Calculations on Cu4O3 (space group I41/amd) with PBEsol yield an enthalpy of formation of -0.50 eV per atom.

Calculations on ZnGaAlO₄ (space group No. 74) with r2SCAN yield an enthalpy of formation of -2.45 eV per atom.

Calculations on Sr2EuAs4 (space group Fdd2) with r2SCAN yield an enthalpy of formation of -1.16 eV per atom.

With r2SCAN, we obtain for ScPt₂B (space group No. 180) an enthalpy of formation of -1.01 eV per atom.

With r2SCAN, we obtain for ScCu₃Ga₂ (space group No. 191) an enthalpy of formation of -0.27 eV per atom.

Calculations on monoclinic barium bismuthate (space group No. 12) with r2SCAN yield an enthalpy of formation of -2.00 eV per atom.

With r2SCAN, we obtain for Hf₃TiN₄ (space group No. 166) an enthalpy of formation of -1.88 eV per atom.

With r2SCAN+U, we obtain for Mg₄Mo₂O₉ (space group No. 15) an enthalpy of formation of -2.55 eV per atom.

Measurements on OsSi (P213) find a formation enthalpy of -65.2 kJ/mol (298 K). With HSE06, we obtain for FeSi-type osmium monosilicide (space group No. 198) an enthalpy of formation of -0.52 eV per atom.

Calculations on TmGaS₃ (space group No. 40) with r2SCAN+rVV10 yield an enthalpy of formation of -1.58 eV per atom.

Calculations on Ca2AsI (space group R-3m) with r2SCAN yield an enthalpy of formation of -1.65 eV per atom.

Calculations on Hf₅CuSn₃ (space group No. 193) with r2SCAN yield an enthalpy of formation of -0.43 eV per atom.